Simulation summary

Q: What does transition-state theory on optB88-vdW//r2SCAN+rVV10 give for the reaction [C2HN3]H* + RuO4 → [C2HN3]ORuO2(OH)* at a full inhibitor layer of 1,2,4-triazole (bound by triazole + OH* → C2H2N3* + H2O; 3.4 per nm²), less one molecule per cell, on amorphous SiO2 with 4.1 OH per nm² (1.45 nm² cell, gas at 10 Pa) (remark: not checked against measurements; from a constrained structure, not a true saddle; one patch of a glass that a learned potential made; the slab has a lower form; with estimated vibrations)?
A: The log10 of the net turnover frequency in s⁻¹ at 150 °C, neglecting competing reactions is -5.7, the log10 of the net turnover frequency in s⁻¹ at 250 °C, neglecting competing reactions is -4.6 and the log10 of the net turnover frequency in s⁻¹ at 350 °C, neglecting competing reactions is -3.9.